DFT-PBEsol gives trigonal Zn2GaAl2 (P-3m1) a density of states within about 0.2 eV of the Fermi energy of 0.374 states/eV per atom, a direction-averaged Drude plasma frequency of 9.352 eV, a basal-plane Drude plasma energy ħω_p of 8.689 eV, a Drude plasma energy ħω_p along the c axis of 10.55 eV, a direction-averaged ρλ of 7.415 10⁻¹⁶ Ω m² and a product of resistivity and electron mean free path in the ab plane of 8.271 10⁻¹⁶ Ω m².
DFT-PBEsol predicts that tetragonal TaCuSi2 (P4/nmm) has an elastic stiffness constant C33 of 272.1 GPa, an elastic stiffness constant C44 of 126.8 GPa, a polycrystalline Poisson's ratio ν (Hill average) of 0.250, a polycrystalline P-wave velocity of 6.038 km/s, a speed of sound (shear waves, polycrystal) of 3.488 km/s and a Debye temperature Θ_D from the average sound velocity of 481.5 K.